DFT-r2SCAN gives Ba6HfO8 (Fm-3m) (T = 300 K) a heat-carrier mean free path (median) of 7.1 nm, a median group velocity of heat-carrying phonons of 2.4 km/s and a median relaxation time of heat-carrying phonons of 3.7 ps.
r2SCAN+U gives LaNiO2 (P4/mmm) (T = 600 K) a heat-carrier mean free path (median) of 2.8 nm, a median group velocity of heat-carrying phonons of 3.1 km/s and a median relaxation time of heat-carrying phonons of 1.3 ps.
r2SCAN+rVV10 gives Sr2ZnAsP (Cmc21) (T = 300 K) a heat-carrier mean free path (median) of 22 nm, a median group velocity of heat-carrying phonons of 2.3 km/s and a median relaxation time of heat-carrying phonons of 7.7 ps.
DFT-r2SCAN predicts that scheelite EuVO4 (T = 300 K) has a heat-carrier mean free path (median) of 34 nm, a median group velocity of heat-carrying phonons of 2.9 km/s and a median relaxation time of heat-carrying phonons of 10 ps.
DFT-r2SCAN gives PbMgF6 (R-3) (at 300 K) a heat-carrier mean free path (median) of 22 nm, a median group velocity of heat-carrying phonons of 2.5 km/s and a median relaxation time of heat-carrying phonons of 8.6 ps.
DFT-r2SCAN predicts that Ba2YbSbO6 (Fm-3m) (at 600 K) has a heat-carrier mean free path (median) of 8.6 nm, a median group velocity of heat-carrying phonons of 2.9 km/s and a median relaxation time of heat-carrying phonons of 3.6 ps.
DFT-r2SCAN gives Cu2BeSnS4 (I-42m) (at 300 K) a heat-carrier mean free path (median) of 130 nm, a median group velocity of heat-carrying phonons of 2.7 km/s and a median relaxation time of heat-carrying phonons of 41 ps.
DFT-r2SCAN predicts that GaSb3(PO4)6 (R3) (T = 300 K) has a heat-carrier mean free path (median) of 25 nm, a median group velocity of heat-carrying phonons of 3.3 km/s and a median relaxation time of heat-carrying phonons of 6.8 ps.
DFT-r2SCAN predicts that CuTiO3 (P-1) (T = 300 K) has a heat-carrier mean free path (median) of 54 nm, a median group velocity of heat-carrying phonons of 3.7 km/s and a median relaxation time of heat-carrying phonons of 13 ps.
DFT-r2SCAN predicts that matlockite-type SrClF (P4/nmm) (at 600 K) has a heat-carrier mean free path (median) of 4.0 nm, a median group velocity of heat-carrying phonons of 2.3 km/s and a median relaxation time of heat-carrying phonons of 1.8 ps.
DFT-r2SCAN predicts that InAl2F9 (P321) (T = 600 K) has a heat-carrier mean free path (median) of 4.2 nm, a median group velocity of heat-carrying phonons of 2.6 km/s and a median relaxation time of heat-carrying phonons of 1.5 ps.
DFT-r2SCAN predicts that CoAsS (P213) (T = 600 K) has a heat-carrier mean free path (median) of 42 nm, a median group velocity of heat-carrying phonons of 3.7 km/s and a median relaxation time of heat-carrying phonons of 11 ps.
DFT-r2SCAN predicts that Sr3Ga3NbSi2O14 (P321) (at 300 K) has a heat-carrier mean free path (median) of 12 nm, a median group velocity of heat-carrying phonons of 2.5 km/s and a median relaxation time of heat-carrying phonons of 4.1 ps.
DFT-r2SCAN gives Zn2SeS (P-4m2) (T = 300 K) a heat-carrier mean free path (median) of 290 nm, a median group velocity of heat-carrying phonons of 2.6 km/s and a median relaxation time of heat-carrying phonons of 82 ps.
DFT-r2SCAN gives SmAsO4 (I41/amd) (T = 600 K) a heat-carrier mean free path (median) of 20 nm, a median group velocity of heat-carrying phonons of 3.1 km/s and a median relaxation time of heat-carrying phonons of 6.2 ps.
r2SCAN+U predicts that V2O3 (P-1) (at 600 K) has a heat-carrier mean free path (median) of 15 nm, a median group velocity of heat-carrying phonons of 3.9 km/s and a median relaxation time of heat-carrying phonons of 3.5 ps.